crystal; space group; theory; computed band gap [eV]
SbAsO4; P2_1/m, No. 11; HSE06 hybrid DFT; 4.72